DFT results

Q: What does LAK on r2SCAN geometries give for an In atom (bonded to 5 O; 3.64 Å from the defect) at an O vacancy (charge 0; the missing O was bonded to 2 In, 1 Ga and 1 Zn; nearest metals Zn at 1.6 Å, Ga at 1.7 Å, In at 2.4 Å, In at 2.6 Å and In at 3.5 Å) in amorphous In-Ga-Zn oxide (In:Ga:Zn = 2:3:1) (remark: such values missed their lab check, which had only other elements; a learned potential made the glass)?
A: The quadrupole coupling C_Q of ¹¹⁵In is -107 MHz.